Task: estimate the r2SCAN+rVV10 result for a free-standing (111) film of 5 cation layers cut from monoclinic (P21/c) HfO2 (at -1.5% biaxial strain, bare) (remark: not checked against measurements).
Answer: mean d(M–O_2c) at the surface 1.99 Å, ⟨q_Bader⟩ of surface O_2c -1.26 e, mean d(M–O_3c) at the surface 2.13 Å, ⟨q_Bader⟩ of surface O_3c -1.33 e, mean d(M–O_4c) at the surface 2.19 Å and ⟨q_Bader⟩ of surface O_4c -1.34 e

Q: What does r2SCAN+rVV10 give for an M-phase (P21/c) Hf₀.₅Zr₀.₅O₂ (110) film with 10 layers of metal ions and vacuum on both sides (plane-by-plane Hf/Zr ordering, uncovered surfaces) (remark: not checked against measurements)?
A: The ⟨dM–O⟩ for μ_2-O at the lower-E_vac surface is 1.99 Å, the avg. O Bader charge (bound to 2 cations, lower-E_vac face) is -1.24 e, the ⟨dM–O⟩ for μ_3-O at the lower-E_vac surface is 2.11 Å and the avg. O Bader charge (bound to 3 cations, lower-E_vac face) is -1.31 e.

Task: estimate the r2SCAN+rVV10 result for a free-standing (101) film of 8 cation layers cut from polar orthorhombic (Pca21) ZrO2 (polar axis c, bare) (remark: not checked against measurements; it may have no barrier to the lower form; only metastable).
Answer: average metal–oxygen bond distance for O bonded to 2 cations at the negatively poled surface 2.00 Å, average Bader charge of O bonded to 2 cations at the negative polar face -1.24 e, average metal–oxygen bond distance for O bonded to 3 cations at the negatively poled surface 2.15 Å and average Bader charge of O bonded to 3 cations at the negative polar face -1.31 e